DFT results

gas-phase dissociative electron attachment e⁻ + MoOCl(OEt) → MoOCl⁻ + OEt
functional: PBE0-D3(BJ)//ωB97X-D3(BJ)
remark: not checked against measurements; a ground state's spin is unsure; a structure keeps a stray imaginary mode
thermochemical threshold energy at 0 K: 2.67 eV

hydroxylated monoclinic ZrO2(-111), with 4.5 bridging OH per nm², O atom (in C2H3O2; bonded to C; accepting 2 H bonds from O) of reacted acetic acid (split into C2H3O2 (on Zr) and H (on O)), coverage 0.75 per nm²
functional: r2SCAN ΔSCF on r2SCAN+rVV10 geometries
remark: not checked against measurements; other products may be lower
core-level O 1s binding-energy shift (relative to O bonded to C in gaseous AcOH): -1.72 eV
initial-state part of the O 1s shift (relative to O bonded to C in gaseous AcOH): 0.09 eV
final-state (screening) part of the O 1s shift (relative to O bonded to C in gaseous AcOH): -1.81 eV